Simulation summary

Mo(CH3C(CH2)(CH3)N)((CH3)3CN) adsorbed on Si-terminated tetragonal MoSi2(112) by rev-vdW-DF2 => shortest bond from adsorbate Mo to surface Si 2.56 Å, shortest bond from adsorbate Mo to surface Mo 3.25 Å, shortest bond from adsorbate C to surface Si 1.92 Å, shortest bond from adsorbate N to surface Si 1.78 Å, longest C-C bond length within the adsorbate 1.56 Å, longest Mo-N bond length within the adsorbate 2.01 Å